Computed values

Within a mean-field microkinetic model on RPBE//rev-vdW-DF2 (worse than guessing on published processes), thermal ALD of molybdenum films on Mo(110) from MoO2Cl2, with CO as the second reactant (doses: 10 Pa for 2 s then 100 Pa for 10 s, with 5 s purges) (remark: this model missed its lab check; saturation is unsure, as dense layers rebuild the surface; no growth of Mo; that may be false, as this functional puts deposition too far uphill) is found to have a net Mo growth per cycle (100 °C) of 0.00 atoms/nm², a net Mo growth per cycle (200 °C) of 0.00 atoms/nm², a net Mo growth per cycle (300 °C) of 0.00 atoms/nm² and a net Mo growth per cycle (400 °C) of 0.044 atoms/nm².